Simulation summary

| compound | system | theory | principal ¹⁴N hyperfine value (smallest in size) [MHz] | principal ¹⁴N hyperfine value (middle in size) [MHz] | principal ¹⁴N hyperfine value (largest in size) [MHz] | core-polarization part of the isotropic ¹⁴N hyperfine coupling [MHz] |
|---|---|---|---|---|---|---|
| β-Si$_{3}$N$_{4}$ | point defect $\mathrm{Pt_{Si}}$, charge +1, spin 1/2, about Cs symmetry, nucleus: N with 3 Si at 1.71 to 1.73 Å, 4.39 Å from the atom with the most spin | HSE06 hybrid DFT | 2.71 | 2.81 | 7.33 | -1.44 |
| GaN | point defect $\mathrm{P_{N}}$, charge +1, spin 1/2, about C1 symmetry, nucleus: N with 4 Ga at 1.93 to 1.97 Å, 3.2 Å from the atom with the most spin | HSE06 hybrid DFT | 1.78 | 1.80 | 16.4 | -5.00 |
| sinoite (Si$_{2}$N$_{2}$O) | $\mathrm{V_{O}}$–$\mathrm{V_{Si}}$ complex, charge -3, spin 1/2, about C1 symmetry, nucleus: N with 3 Si at 1.72 to 1.75 Å, 1.75 Å from the atom with the most spin | HSE06 hybrid DFT | 29.0 | 29.3 | 38.3 | -2.29 |
| AlN | point defect $\mathrm{Ge_{N}}$, charge +2, spin 3/2, about C3v symmetry, nucleus: N with 4 Al at 1.84 to 1.91 Å, 3.17 Å from the atom with the most spin, mean of 6 alike | HSE06 hybrid DFT | 2.18 | 2.20 | 5.94 | -1.11 |